DFT results

InAlPAs in No. 9 by HSE06@PBE => calculated VBM–CBM gap 2.0 eV
TiPtSi2 in No. 31, (100) face, 6.0 Å thick layer by GGA-PBEsol => E_surf 1.3 J/m²
InGaAl2O6 in No. 146 by GGA-PBE => mean clamped-ion dielectric constant 3.987, orientationally averaged refractive index in the long-wavelength limit 1.997, signed birefringence (nε − nω) -0.045
TaSiC2 in No. 186, Si(i)⁰ center, 32-atom host supercell by GGA-PBEsol => density of electronic states g(E) within roughly 0.4 eV on either side of the Fermi level 0.319 states/eV per atom
AlGaAs2 in No. 8, (010) face, 6.0 Å thick layer by LDA => mean nearest-neighbour (NN) spacing 2.419 angstrom, height difference between the highest and lowest nuclei in the film 4.414 angstrom, minimum interatomic distance 2.394 angstrom
NbTe4 in No. 124, (110) face, 9.2 Å thick layer by GGA-PBE => work function 3.9 eV
hexagonal close-packed Y, (0001) face, 11.1 Å thick layer by LDA (remark: doubtful: it includes the strain energy of another functional's geometry) => E_surf 1.2 J/m²
HgMgTe2 in R3m by LDA (remark: doubtful: it includes the strain energy of another functional's geometry) => ΔHf -0.5 eV per atom
BP in No. 194, sheet, 1 layer thick by LDA => EA 4.6 eV
CdCl2-type CdBr2 in No. 166, V(Cd)⁰ center, 36-atom host supercell by HSE => calculated largest gap near EF 3.549 eV, calculated E_LUMO − E_HOMO 0.233 eV, total spin moment per cell 2 μ_B, maximum spin magnetic moment on a single atom 0.208 μ_B; vs experiment: undoped CdBr2 (R-3m): band gap = 4.47 eV
Ta4NbC5 in No. 166, V(C)⁰ center (site 1 of 3), 40-atom host supercell by GGA-PBEsol => density of electronic states g(E) within roughly 0.4 eV on either side of the Fermi level 0.338 states/eV per atom
B2 CoAl in No. 221, (110) face, 14.1 Å thick layer by GGA-PBE => work function 4.9 eV
1T-NiTe2 in P-3m1, (10-10) surface, 10.0 Å film by LDA (remark: doubtful: it includes the strain energy of another functional's geometry) => E_surf 0.8 J/m²
LiAgF2 in I-42d, (110) surface, 3.7 Å film by HSE06@PBE => EA 3.2 eV
TiWO5 in No. 31, (100) face, 7.6 Å thick layer by GGA-PBE => E_surf 0.4 J/m²
NiH in No. 225, (001) face, 7.3 Å thick layer by GGA-PBEsol => E_surf 1.5 J/m²
GaS, sheet by HSE => EA 3.5 eV
TiTaC2 in R-3m, Zr substituting for Ta, 1 in 7 by PET-OMat-S (machine-learned potential) => substitution energy -0.2 eV
InAl3C3 in P-6m2, Tl substituting for In, 1 in 4 by r²SCAN => density of electronic states g(E) within roughly 0.4 eV on either side of the Fermi level 0.206 states/eV per atom
NiSi, (010) film, about 8 Å thick, with Pt for the outermost Ni by GGA-PBEsol => mean nearest-neighbour (NN) spacing 2.319 angstrom, out-of-plane distance between the outermost atoms 6.728 angstrom, substituent–host NN distance in the slab 2.335 angstrom
Sc4InN5 in C2/m, (100) surface, 4.6 Å film by GGA-PBEsol => calculated VBM–CBM gap 0.0 eV
HfTiO4 in No. 26, (110) face, 3.6 Å thick layer by GGA-PBEsol => E_vac − E_VBM 7.5 eV
NaLiS2 in No. 12, (010) face, 11.4 Å thick layer by r²SCAN => E_vac − E_VBM 4.9 eV
Pb5S3Se2 in No. 71, (010) face, 6.1 Å thick layer by PET-MAD-S 1.6 (machine-learned potential) => E_surf 0.1 J/m²